Computed values

unsupported 5-cation-layer (111) slab cleaved from ferroelectric o-Hf$_{0.5}$Zr$_{0.5}$O$_{2}$ (Pca21), polar axis c, Hf and Zr in alternate planes, with 2 × (O replaced by 2 F) on each face per 45 Å² cell by r2SCAN on r2SCAN+rVV10 geometries (remark: not checked against measurements; includes the effect of the field from its faces' net charge) => slab excess energy over the bulk crystal and isolated HF and H$_{2}$O at 0 K, divided by the combined area of both faces -0.096 J/m^2, total energy referenced to the monoclinic (P21/c) bulk crystal and isolated HF and H$_{2}$O at T = 0 K 27.6 meV per cation, E(products) − E(reactants) per O replaced by 2 F when the clean slab reacts with HF and liberates H$_{2}$O -2.138 eV
TaCl$_{5}$ + Si$_{2}$H$_{6}$ → TaHCl$_{4}$ + SiH$_{3}$SiH$_{2}$Cl (gas-phase ligand exchange) by ωB97X-D3(BJ) => Δ$_{r}$S(298 K, 1 bar) 30.2 J/(mol K), ΔZPVE from reactants to products 2.2 kJ/mol
amorphous phase of InGaZnO$_{4}$ (3 K/ps quench), O atom (bonded to 1 In and 2 Ga at 1.84 to 2.24 Å), defect-free, quenched sample 3 by LAK on r2SCAN geometries (remark: such values missed their lab check; a learned potential made the glass) => ¹⁷O quadrupole coupling constant (C_Q) 3.80 MHz
a-InGaZnO (In:Ga:Zn = 3:1:1), O atom (bonded to 3 In and 1 Ga at 1.84 to 2.35 Å), defect-free, quenched sample 2 by r²SCAN (remark: such values missed their lab check; a learned potential made the glass; the sign means little, as η is near 1) => ¹⁷O quadrupole coupling constant (C_Q) 1.66 MHz, electric-field-gradient (EFG) asymmetry η 0.90
Ni(CO)_ads → Ni_ads + CO_ads on Ni/Si-terminated NiSi(111) by harmonic transition-state theory on optB88-vdW//rev-vdW-DF2 (remark: the same calculation in rev-vdW-DF2 missed its lab check on barriers) => log10(k$_{1}$/s⁻¹), forward step, T = 200 °C -1.0, log10(k$_{1}$/s⁻¹), forward step, T = 300 °C 1.4, log10(k$_{1}$/s⁻¹), forward step, T = 400 °C 3.1, base-10 logarithm of the per-site reverse rate constant in s⁻¹ at 300 °C and unit coverages 9.0
single Hf atom on freestanding 1H-WS$_{2}$ monolayer with two adjacent S vacancies in the top S layer, where it lands from above, in a periodic sheet of 79 atoms by HSE06+rVV10 on r2SCAN+rVV10 geometries => E$_{HOMO}$ vs. vacuum level on the side with the atom -5.61 eV, lowest unoccupied molecular orbital (LUMO) energy with respect to the vacuum on the atom's side of the sheet -4.02 eV
otherwise clean GaP(001)-2×4 with mixed dimers, reaction CH3* + H* → CH4(g) (recombinative desorption) at the two atoms of one dimer (Ga-CH3 and P-H), 2.36 nm² cell by ωB97M-V//r2SCAN+rVV10 (remark: not checked against measurements; the surface rearranged as it relaxed) => reaction energy to the separated products 0.21 eV, E$_{rxn}$, adsorbed final state, no desorption 0.06 eV, energy cost of desorbing the gaseous product from the surface 0.15 eV
SiF2I2* → SiFI2* + F* on Co/Si-terminated CoSi(100) by r2SCAN+rVV10//rev-vdW-DF2 (remark: the same calculation in rev-vdW-DF2 missed its lab check; only an estimate, as no saddle converged; the slab's lower magnetic state isn't used) => energy barrier for the surface reaction from the adsorbed initial state 0.90 eV, apparent activation barrier, referenced to the gas-phase reactant -0.50 eV
CH3CCCCH3 adsorbed on Mo(110) by rev-vdW-DF2 => closest C(ads)–Mo(surf) contact 2.12 Å, longest C–C bond in the adsorbed species 1.51 Å
gas-phase dissociative ionization e⁻ + AlMe3(AsH3) → AlMe3 + AsH3⁺ + 2 e⁻ by B2GP-PLYP-D3(BJ)//ωB97X-D3(BJ) (remark: not checked against measurements) => E$_{th}$ (thermochemical, 0 K) 10.02 eV
the gas-phase reaction GeMe3I → GeMe2I + Me by CCSD(T)//PBE0-D3(BJ) => bond dissociation enthalpy at 298 K 331.4 kJ/mol
amorphous In-Ga oxide (In:Ga = 1:1), O atom (bonded to 2 In and 1 Ga; 2.89 Å from the defect) at an O vacancy (charge 0; the missing O was bonded to 2 In and 1 Ga; nearest metals In at 1.8 Å, In at 2.3 Å, Ga at 3.0 Å, Ga at 3.1 Å and Ga at 3.3 Å) by r²SCAN (remark: not checked against measurements; a learned potential made the glass; with the core hole its sign may differ) => initial-state O 1s binding energy relative to the average for oxygen in the defect-free film 0.26 eV, initial-state O 1s core-level binding energy shift relative to the same atom in the defect-free structure 0.00 eV
gaseous Rh(CO)(N2)⁺, triplet, cation of: carbonyl(dinitrogen)rhodium by B2GP-PLYP-D3(BJ)//ωB97X-D3(BJ) (remark: the singlet is spin-contaminated, so the true gap may differ much) => E(singlet) − E(triplet) 0.24 eV
wurtzite CdSe [P63mc], interstitial F by r2SCAN+rVV10 => Bader charge of the F atom in charge state +1 -0.66 e, Bader charge of the F atom in charge state -1 -0.82 e
alpha-quartz silica, Si-site Ge, charge -1, spin 1/2, about C1 symmetry, nucleus: Ge with 4 O at 1.80 to 1.92 Å, part of the defect and with the most spin by HSE06 (remark: a lower, rearranged state exists) => nuclear quadrupole coupling constant C$_{Q}$ of ⁷³Ge 35.0 MHz, EFG asymmetry (V$_{xx}$ − V$_{yy}$)/V$_{zz}$ 0.89, atomic spin population (Voronoi partitioning) 0.455 electrons, PAW-sphere s spin population of the atom 0.208 electrons, integrated p spin density inside the atomic PAW sphere 0.093 electrons, d-orbital spin population in the atom's PAW sphere 0.014 electrons
an extra Ga atom in amorphous Si2N2O, charge +2, Fermi level at mid-gap, mean over cells' lowest sites by r²SCAN (remark: not checked against measurements; a learned potential made the glass; the guest binds to a flaw of the glass in some cells; the glass settled further in some cells) => formation energy in the Ga-rich limit (bulk Ga reference) 3.54 eV, incorporation energy relative to an isolated Ga atom 0.70 eV
β-Si3N4(0001) with 6.0 NH2 and 6.0 NH per nm², band of the antisymmetric Si-N stretch of NH bonded to two Si (one mode per cell) at the reacting site before the step N-H* + Hf(NMe2)4 → N-Hf(NMe2)3* + HNMe2, 1.5 nm² cell by r2SCAN+rVV10 (remark: not checked against measurements; less sure, as it couples to atoms that were held) => out-of-plane IR intensity per cell 2.5 km/mol
the aqueous equilibrium [VO2Cl(H2O)3] + Cl⁻ + H⁺ ⇌ [VOCl2(OH)(H2O)2] + H2O by ωB97M-V/SMD//B3LYP-D4 with 12 explicit outer waters plus a DLPNO-CCSD(T) correction found without them (remark: not checked against measurements, and ωB97M-V/SMD's mean absolute error on binding constants is 1.8 log units; a species may have a lower form) => base-10 logarithm of the equilibrium constant at 25 °C -5.2
an O vacancy with added 2 F near the interface of amorphous HfO2 on amorphous InGa3Zn2O8, 2.0 Å into the amorphous HfO2 from interface 1 by HSE06 (remark: one site in one model; a metastable level; the glass itself may hold the carrier; includes a wider rearrangement of the stack; this method missed its lab check) => thermodynamic charge-state transition energy (+2/+1) measured from the valence band top of amorphous InGa$_{3}$Zn$_{2}$O$_{8}$ 2.05 eV
clean Si(111)-2×2 with adatoms, band of the umbrella of CH3 bonded to Si (one mode per cell) at the reacting site after the step SiH3CH3(g) → SiH2CH3* + H* (at an adatom and the nearest rest atom (bare Si and bare Si)), 1.5 nm² cell by r2SCAN+rVV10 (remark: the product may have lower forms) => ω$_{harm}$ 1261 cm⁻¹, harmonic wavenumber with deuterium substituted for hydrogen 990 cm⁻¹
AlN, layered hexagonal, buckling suppressed by constraint, B dopant on 8.33% of cation sites, clamped to the wurtzite phase's (0001) plane at +3% biaxial strain, one quasi-random Al44B4N48 cell by r²SCAN (remark: the same calculation in HSE06 missed its lab check) => theoretical bandgap energy (counting any defect levels) 3.85 eV
gaseous SiClBrI, name: bromochloroiodosilyl radical by ωB97M-V//ωB97X-D3(BJ) => Si 3s weight in the excess-electron MO of the relaxed anion 26 %, Si 3p weight in the excess-electron MO of the relaxed anion 26 %, I 5p weight in the excess-electron MO of the relaxed anion 22 %, Br 4p weight in the excess-electron MO of the relaxed anion 14 %, Cl 3p weight in the excess-electron MO of the relaxed anion 9 %, √⟨r²⟩ of the excess-electron orbital at the anion's equilibrium structure 2.2 Å
oxygen vacancy (V_O) in amorphous indium gallium zinc oxide with In:Ga:Zn = 4:2:3, Fermi level at the conduction band minimum, against ½O2 by HSE06 (relaxed in HSE06) (remark: a learned potential made the glass; not checked against measurements; some of its traps are shallow in r2SCAN, and may ionise in a larger cell) => standard deviation of the defect formation energy across sites (q = 0) 0.33 eV
freestanding AlN thin film with (0001) orientation and 6 cation layers derived from the wurtzite structure (P63mc), 2×2 cell, with 2 × (F⁻ added on the positive face and H⁺ added on the negative face) per 33 Å² cell by PBEsol on r2SCAN+rVV10 geometries (remark: not checked against measurements; includes the effect of the field from its faces' net charge) => slab energy in excess of the bulk crystal and free HF at 0 K, divided by the total area of both surfaces 0.826 J/m^2, energy with respect to bulk wurtzite (P63mc) and gas-phase HF at 0 K 143.2 meV per cation, ΔE per surface charge pair added by HF uptake, vs. the bare slab (negative if favorable) -5.794 eV
hcp Ru(0001) roughened by 0.5 monolayer of its own atoms on random lattice sites and then with 7.9 O atoms per nm², deposited at random and annealed, mean of 2 samples, 101 Å² surface cell by r²SCAN => mean Ru-O bond length between added atoms and substrate 1.97 Å
Sr-doped polar orthorhombic HfO$_{2}$ (Pca2₁) with Sr on 3.12% of cation sites and charge-compensating vacancies on 1.56% of O sites, (001) film at 0% biaxial strain, one quasi-random Hf31SrO63 cell, uniform polarization reversal with oxygen crossing the cation planes, through Pbcm by r²SCAN (remark: the same calculation in r2SCAN+rVV10 missed its lab check; real films switch at far lower fields) => intrinsic coercive field for forward switching, from the steepest slope of the energy path 19.8 MV/cm, E$_{c}$ (intrinsic, max. path slope, backward) 19.0 MV/cm
rutile SnO2 [P42/mnm], interstitial In, in the lowest form on its migration path by r²SCAN (remark: a rival form or path lies close; not checked against measurements) => charge-state +3 relaxation volume, Fermi level pinned to the valence band edge 17.3 Å³, relaxation volume of the defect with charge +3, electron chemical potential at the CBM 43.0 Å³
the gas-phase dissociative ionization e⁻ + Te(NMe2) → Te⁺ + NMe2 + 2 e⁻ by r2SCAN-D4//ωB97X-D3(BJ) (remark: not checked against measurements) => E$_{th}$ (thermochemical, 0 K) 10.81 eV
tantalum trialuminide [I4/mmm, tetragonal], random distribution of Al on the Ta sublattice, D022 structure, 6.2 per 100 lattice sites, or 25% of the Ta sites, atoms at rest, averaged over directions by r2SCAN + Kubo-Greenwood on PBEsol geometries (remark: not checked against measurements; unreliable and perhaps mostly an artifact, as the method gives even the perfect crystal a sizable resistivity; the host has few or slow carriers, so it may be off severalfold; spin-orbit coupling, which is left out, would probably raise it) => residual (zero-temperature) resistivity 186 micro-ohm cm, residual electrical resistivity normalized by defect concentration 30 μΩ cm per % of sites
bare TiN(100), reaction SiMe2(tBu)(NMe2) → C8H20NSi* + H* (by C-H scission, with the H going to the surface's N; SiMe2(tBu)(NMe2) = (tert-butyl)(dimethylamino)dimethylsilane), 1.16 nm² cell by optB88-vdW//r2SCAN+rVV10 (remark: not checked against measurements) => reaction energy with the products still adsorbed, referenced to the separated reactants -0.06 eV
Ti(CH3CH(CH3)O) adsorbed on Al-terminated γ-TiAl(110) by rev-vdW-DF2 => net charge of the adsorbed species by Bader analysis -0.05 e, work function shift on adsorption at 1 adsorbate per 1.37 nm² -0.62 eV, largest harmonic frequency of the adsorbed species 3016 cm⁻¹
amorphous In-Ga-Zn oxide (In:Ga:Zn = 1:1:2), O atom (bonded to 3 In and 1 Zn; 3.53 Å from the defect) at an O vacancy holding one H (charge +1; as H on metal; the missing O was bonded to 1 In, 1 Ga and 2 Zn; nearest metals Zn at 2.0 Å, Zn at 2.0 Å, In at 2.2 Å, Ga at 2.5 Å and Zn at 3.4 Å) by LAK on r2SCAN geometries (remark: such values missed their lab check; a learned potential made the glass) => ¹⁷O quadrupole coupling constant (C_Q) -1.69 MHz